Calculated properties

Bi$_2$AsSb$_3$Se$_4$Te$_5$, freestanding sheet by r2SCAN+D4 (remark: doubtful) => electron affinity χ 4.29 eV
WSSe, freestanding sheet by DFT (r2SCAN) (remark: doubtful) => electron affinity χ 3.50 eV
GaS, sheet by PBE0 => electron affinity χ 3.33 eV
GaSe, sheet, on the lattice of GaTe by HSE06+D3(BJ) => electron affinity χ 5.04 eV
InScSTe$_2$, freestanding sheet, +2% in-plane biaxial strain by hybrid DFT (HSE06) (remark: doubtful) => electron affinity χ 4.55 eV
lead tetrafluoride (PbF$_4$), freestanding sheet by DFT (LDA) => electron affinity χ 7.91 eV
Sb$_2$Se$_2$Te, freestanding sheet by DFT (PBEsol) (remark: doubtful) => electron affinity χ 4.27 eV
CdTeMoO$_6$, freestanding sheet by DFT (PBEsol) => electron affinity χ 4.81 eV
Hf2SSe3, sheet by DFT (PBE) => electron affinity χ 5.07 eV
GeSSe, freestanding sheet by DFT (PBE) (remark: doubtful) => electron affinity χ 5.90 eV
WMoSe4, sheet, on the lattice of WMoS4 by DFT (r2SCAN) => electron affinity χ 3.74 eV
BiScSeTe$_2$, freestanding sheet, uniaxial strain of +4.8% parallel to the shortest primitive vector by DFT (PBEsol) => electron affinity χ 4.83 eV
germanium selenide (GeSe), freestanding sheet by HSE03 => electron affinity χ 3.23 eV
BiSbTe3, sheet, +1.5% uniaxial strain in its plane, at right angles to a shortest lattice vector by HSE06@PBE => electron affinity χ 4.18 eV
SnPtS$_3$Se, freestanding sheet, uniaxial strain of +3% parallel to the shortest primitive vector by PBE0@PBE (remark: doubtful) => electron affinity χ 4.55 eV
GST124 (GeSb$_2$Te$_4$), freestanding sheet by DFT (PBE) => electron affinity χ 4.17 eV
manganese(II) bromide (MnBr$_2$), freestanding sheet, +1% in-plane biaxial strain by DFT (PBE) => electron affinity χ 4.42 eV
SnBiSbTe$_4$, freestanding sheet, -3% in-plane biaxial strain by PW91 => electron affinity χ 3.96 eV
indium monotelluride (InTe), freestanding sheet by PBE+D3(BJ) => electron affinity χ 3.85 eV
ZrPtS$_2$Se$_2$, freestanding sheet, at the lattice parameters of ZrSnS$_2$Se$_2$ by DFT (LDA) (remark: doubtful) => electron affinity χ 5.36 eV
PbZnSe$_2$, freestanding sheet, +4.5% in-plane biaxial strain by DFT (LDA) (remark: doubtful) => electron affinity χ 6.06 eV
bismuth chloride (BiCl$_3$), freestanding sheet by DFT (PBE) => electron affinity χ 3.97 eV
ordered Mg$_{0.5}$Cd$_{0.5}$Br$_2$, freestanding sheet by DFT (PBEsol) => electron affinity χ 3.71 eV
TaNbSe$_2$S$_2$I$_4$, freestanding sheet, in-plane uniaxial ε = +1.5%, ⊥ shortest lattice translation by HSE06@PBE => electron affinity χ 3.22 eV